LAK on r2SCAN geometries gives a Zn atom (bonded to 4 O; 3.24 Å from the defect) at an O vacancy holding one H (charge +1; as H on metal; the missing O was bonded to 4 Zn; nearest metals Zn at 2.0 Å, Zn at 2.0 Å, Zn at 2.9 Å, Zn at 2.9 Å and Zn at 3.3 Å) in amorphous multicomponent oxide with In, Ga and Zn cations in a mole ratio of 1:3:6 (remark: such values missed their lab check; a learned potential made the glass) a QCC C_Q for Zn-67 of 22.0 MHz.
r2SCAN predicts that a Zn atom (bonded to 4 O; 2.72 Å from the defect) at an O vacancy holding one H (charge +1; as H on metal; the missing O was bonded to 1 In and 3 Zn; nearest metals Zn at 2.0 Å, Zn at 2.2 Å, In at 2.6 Å, Zn at 2.7 Å and Zn at 3.2 Å) in amorphous In-Zn oxide (In:Zn = 1:5) (remark: such values missed their lab check; a learned potential made the glass) has a QCC C_Q for Zn-67 of 36.7 MHz and an asymmetry ηQ of the quadrupole coupling tensor of 0.53.